| Formula | Space group | Method | Result |
|---|---|---|---|
| Sc$_4$BiS$_2$ | Cmcm | r2SCAN meta-GGA | bare Drude plasma energy 2.10 eV; lowest principal unscreened plasma frequency 1.76 eV; energy of the lowest-lying plasmon 17.19 eV; negative of the ratio of the real to the imaginary part of the permittivity at 633 nm 0.03; opaque-surface solar absorptance α$_{sol}$ 50 %; daylight transmittance of a 10 nm film 41 % |
| Sc$_3$Pt$_3$Al$_8$ | C2/m | r2SCAN meta-GGA | bare Drude plasma energy 3.21 eV; lowest principal unscreened plasma frequency 2.66 eV; energy of the lowest-lying plasmon 16.60 eV; negative of the ratio of the real to the imaginary part of the permittivity at 633 nm 0.03; opaque-surface solar absorptance α$_{sol}$ 43 %; daylight transmittance of a 10 nm film 25 % |
| rock salt lutetium monotelluride | Fm$\bar{3}$m | r2SCAN+rVV10 | bare Drude plasma energy 6.21 eV; energy of the lowest-lying plasmon 2.66 eV; width of the transparent region above the plasmon frequency 0.00 eV; negative of the ratio of the real to the imaginary part of the permittivity at 633 nm 0.72; opaque-surface solar absorptance α$_{sol}$ 40 %; daylight transmittance of a 10 nm film 63 % |
| Zr$_6$MoIn | R$\bar{3}$ | r2SCAN meta-GGA | bare Drude plasma energy 2.60 eV; lowest principal unscreened plasma frequency 2.41 eV; energy of the lowest-lying plasmon 16.07 eV; negative of the ratio of the real to the imaginary part of the permittivity at 633 nm 0.13; opaque-surface solar absorptance α$_{sol}$ 38 %; daylight transmittance of a 10 nm film 19 % |
| Ag$_3$Ga$_3$Al$_2$ | C2/m | r2SCAN meta-GGA | bare Drude plasma energy 6.52 eV; lowest principal unscreened plasma frequency 5.50 eV; energy of the lowest-lying plasmon 11.15 eV; negative of the ratio of the real to the imaginary part of the permittivity at 633 nm 0.53; opaque-surface solar absorptance α$_{sol}$ 26 %; daylight transmittance of a 10 nm film 14 % |
| ZrRuSi | P$\bar{6}$2m | r2SCAN meta-GGA | bare Drude plasma energy 4.05 eV; lowest principal unscreened plasma frequency 2.13 eV; energy of the lowest-lying plasmon 20.11 eV; opaque-surface solar absorptance α$_{sol}$ 45 %; daylight transmittance of a 10 nm film 17 %; bandwidth of hyperbolic dispersion 0.64 eV |
| La$_2$IrAgAu | P4/nmm | r2SCAN meta-GGA | bare Drude plasma energy 3.84 eV; lowest principal unscreened plasma frequency 2.73 eV; energy of the lowest-lying plasmon 10.78 eV; negative of the ratio of the real to the imaginary part of the permittivity at 633 nm 0.33; opaque-surface solar absorptance α$_{sol}$ 44 %; daylight transmittance of a 10 nm film 32 % |
| Pd$_5$Zn$_2$Al | I4/mmm | r2SCAN meta-GGA | bare Drude plasma energy 5.19 eV; lowest principal unscreened plasma frequency 4.86 eV; negative of the ratio of the real to the imaginary part of the permittivity at 633 nm 0.39; opaque-surface solar absorptance α$_{sol}$ 36 %; daylight transmittance of a 10 nm film 24 %; bandwidth of hyperbolic dispersion 0.00 eV |
| MgHfZn$_4$ | P6/mmm | r2SCAN meta-GGA | bare Drude plasma energy 5.60 eV; lowest principal unscreened plasma frequency 5.43 eV; energy of the lowest-lying plasmon 14.10 eV; opaque-surface solar absorptance α$_{sol}$ 44 %; daylight transmittance of a 10 nm film 22 %; bandwidth of hyperbolic dispersion 0.00 eV |
| Y2Ru5Al9 | I4/mmm | r2SCAN meta-GGA | bare Drude plasma energy 2.12 eV; lowest principal unscreened plasma frequency 2.03 eV; energy of the lowest-lying plasmon 18.05 eV; opaque-surface solar absorptance α$_{sol}$ 51 %; daylight transmittance of a 10 nm film 25 %; bandwidth of hyperbolic dispersion 0.00 eV |
| CeZn11 | I41/amd | r2SCAN meta-GGA | bare Drude plasma energy 3.32 eV; lowest principal unscreened plasma frequency 3.14 eV; energy of the lowest-lying plasmon 12.41 eV; negative of the ratio of the real to the imaginary part of the permittivity at 633 nm 0.22; opaque-surface solar absorptance α$_{sol}$ 34 %; daylight transmittance of a 10 nm film 12 % |
| Ca2Ir3CuSn4 | P-4m2 | r2SCAN meta-GGA | bare Drude plasma energy 4.03 eV; lowest principal unscreened plasma frequency 2.94 eV; energy of the lowest-lying plasmon 14.68 eV; negative of the ratio of the real to the imaginary part of the permittivity at 633 nm 0.72; opaque-surface solar absorptance α$_{sol}$ 36 %; daylight transmittance of a 10 nm film 40 % |